First-principles data

We ran DFT (r2SCAN) on the (113) facet of ErPt6Ga [No. 123] and found that its surface energy per unit area is 1.79 J/m².

When a Sc2O2S(0001)/Y2SiO5(10-1) stack is calculated with r2SCAN+rVV10, the ideal work of separation (W_sep) is 1.24 J/m², the d_min (film–substrate) is 1.89 angstrom and the dipole potential step across the interface is -0.00459 eV.

When hexagonal GaN(10-10) on an AlGaN2(010) [wurtzite (10-10)] substrate is calculated with r2SCAN+rVV10 with HSE06 band edges, the valence band offset Ev(GaN) − Ev(AlGaN2) is 0.417 eV and the conduction band offset Ec(GaN) − Ec(AlGaN2) is -0.773 eV.

We ran r2SCAN+rVV10 on a Mg(10-10)/GaSb(110) stack (remark: this method failed a lab check: work of separation) and found that its ideal work of separation (W_sep) is 0.997 J/m².

Experiment gives ZrN (Fm-3m) a formation enthalpy of -87 kcal/mol (298 K). We ran DFT (r2SCAN) on rock-salt ZrN and found that its E_f is -1.94 eV per atom.

We ran r2SCAN+rVV10 with HSE06 band edges on Al(111)/MgTe(11-20) (remark: this method failed a lab check: a barrier's change between two metals on one substrate) and found that its electron barrier height is 1.47 eV and its hole barrier height is 1.64 eV.

We ran DFT (r2SCAN) on ScTi14Re5OsB18 [No. 6] and found that its r2SCAN work of adhesion to Cu(111) is 3.62 J/m² and its Wad/W_coh with Cu(111) (r2SCAN) is 1.15.

When BeB12N2 [No. 15] is calculated with r2SCAN+rVV10, the E_f is -0.52 eV per atom.

When Pmmm KAuO2(010) on F-43m InP(100) is calculated with r2SCAN+rVV10 with HSE06 band edges, the valence band offset Ev(KAuO2) − Ev(InP) is -1.87 eV and the conduction band offset Ec(KAuO2) − Ec(InP) is -0.357 eV.

We ran r2SCAN+rVV10 with HSE06 band edges on Ta(110) on top of Al-terminated LiAlO2(101) and found that its electron barrier height is 2.60 eV.

When a BaZrO3(110)/CaTa4O11(10-12) stack is calculated with r2SCAN+rVV10, the ideal work of separation (W_sep) is 1.83 J/m², the d_min (film–substrate) is 1.89 angstrom and the dipole potential step across the interface is -0.847 eV.

When Ta4CN3 [P-6m2] is calculated with DFT (r2SCAN), the shear modulus is 236 GPa and the modulus of elasticity in tension is 577 GPa.

When the InAs–In0.25Al0.75As0.6875Sb0.3125 heterointerface, strained to InP (001) is calculated with HSE06 + SOC, the conduction band offset Ec(In0.25Al0.75As0.6875Sb0.3125) − Ec(InAs) is 1.11 eV, the valence band offset Ev(InAs) − Ev(In0.25Al0.75As0.6875Sb0.3125) is 0.141 eV, the calculated Eg(InAs) is 0.319 eV and the calculated Eg(In0.25Al0.75As0.6875Sb0.3125) is 1.57 eV.

We ran r2SCAN+rVV10 on a hexagonal La(0001)/monoclinic MoO2(100) stack, lattice match 3 and found that its ideal work of separation (W_sep) is 2.57 J/m², its d_min (film–substrate) is 2.28 angstrom and its contact potential difference (CPD) is -0.894 eV.

When MgI2(0001) on an YVO4(100) substrate is calculated with r2SCAN+rVV10 with HSE06 band edges, the valence band offset Ev(MgI2) − Ev(YVO4) is 1.95 eV and the conduction band offset Ec(MgI2) − Ec(YVO4) is 1.63 eV.

We ran DFT (r2SCAN) on Ti3Ge [No. 221] and found that its bulk modulus B0 is 132 GPa.

We ran r2SCAN+rVV10 on a Cs2HgO2(110)/hexagonal GaN(11-20) stack and found that its ideal work of separation (W_sep) is 0.829 J/m², its d_min (film–substrate) is 1.88 angstrom and its dipole potential step across the interface is -2.28 eV.

We ran HSE06 + SOC on In0.375Ga0.625As0.125Sb0.875/Al0.5Ga0.5As0.1875Sb0.8125 on GaSb(001) and found that its conduction band offset Ec(Al0.5Ga0.5As0.1875Sb0.8125) − Ec(In0.375Ga0.625As0.125Sb0.875) is 0.514 eV, its valence band offset Ev(In0.375Ga0.625As0.125Sb0.875) − Ev(Al0.5Ga0.5As0.1875Sb0.8125) is 0.307 eV, its calculated Eg(In0.375Ga0.625As0.125Sb0.875) is 0.300 eV and its calculated Eg(Al0.5Ga0.5As0.1875Sb0.8125) is 1.12 eV.

We ran r2SCAN+rVV10 on InGaTeO6 [No. 150] and found that its volume per atom is 11.2 Å³/atom.

We ran r2SCAN+rVV10 on a FeCo(110)/GdScO3(001) stack (remark: this method failed a lab check: work of separation) and found that its ideal work of separation (W_sep) is 1.93 J/m².

We ran r2SCAN+rVV10 with HSE06 band edges on LiBr(100) on a BaO2(001) substrate, lattice match 2 and found that its valence band offset Ev(LiBr) − Ev(BaO2) is -0.941 eV and its conduction band offset Ec(LiBr) − Ec(BaO2) is 1.33 eV.

We ran DFT (r2SCAN) on Hf6NiGaSb [No. 174] and found that its mass density is 12.29 g/cm3, its formation energy ΔEcp relative to the most competing phases is 0 meV atom⁻¹, its cohesive energy is 5.84 eV per atom and its D(EF) is 0.61 per eV per atom.

When WSi2N4 monolayer contacted by NiTe2 is calculated with r2SCAN+rVV10, the unrelaxed work of adhesion is 0.286 J/m², the monolayer–substrate separation is 3.55 angstrom, the contact work function is 4.67 eV and the vacuum level shift on adding the 2D layer is -0.234 eV.

When a Cu(111)/MgI2(0001) stack is calculated with r2SCAN+rVV10, the d_min (film–substrate) is 3.00 angstrom and the dipole potential step across the interface is 1.27 eV.